triclinic La2CeTh4O13 (space group P1) by DFT (r2SCAN) → shear modulus 73 GPa, Young's modulus 190 GPa
cubic IrIn2 (space group Fm-3m) by DFT (r2SCAN) → shear modulus 35 GPa, Young's modulus 96 GPa
monoclinic Al2VO4 (space group P2_1/m) by r2SCAN+U → shear modulus 113 GPa, Young's modulus 289 GPa
tetragonal BaCdPF (space group P4/nmm) by DFT (r2SCAN) → shear modulus 29 GPa, Young's modulus 74 GPa
triclinic Be2Al6O11 (space group P-1) by DFT (r2SCAN) → shear modulus 159 GPa, Young's modulus 385 GPa
quadruple perovskite LaMn3Cr4O12 by DFT (r2SCAN) → shear modulus 113 GPa, Young's modulus 289 GPa
tetragonal MnGeO4 (space group P4_2/m) by DFT (r2SCAN) → shear modulus 138 GPa, Young's modulus 351 GPa
LiNbFeGa (space group F-43m) by DFT (PBEsol) → shear modulus 82 GPa, Young's modulus 207 GPa
cubic LaCu7O12 (space group Im-3) by r2SCAN+U → shear modulus 96 GPa, Young's modulus 249 GPa
orthorhombic Mg5Sn3Ge2P10 (space group Pna2_1) by DFT (r2SCAN) → shear modulus 31 GPa, Young's modulus 80 GPa
cubic RaHfO3 (space group Pm-3m) by DFT (r2SCAN) → shear modulus 108 GPa, Young's modulus 267 GPa
monoclinic Fe3Ni2 (space group C2/m) by DFT (PBEsol) → shear modulus 80 GPa, Young's modulus 212 GPa; vs measured: Fe0.60Ni0.40 (alloy, Fm-3m): shear modulus 72 GPa (paramagnetic-state modulus)
orthorhombic Ti3Mo2Mn4Al3C6 (space group Cmcm) by DFT (PBEsol) → shear modulus 129 GPa, Young's modulus 315 GPa
half-Heusler HfIrBi by DFT (r2SCAN) → shear modulus 63 GPa, Young's modulus 165 GPa
cubic NaLaMgWO6 (space group F-43m) by DFT (r2SCAN) → shear modulus 74.3 GPa, Young's modulus 188 GPa
rhombohedral NaSbF6 (space group R-3) by r2SCAN+rVV10 → shear modulus 12 GPa, Young's modulus 30 GPa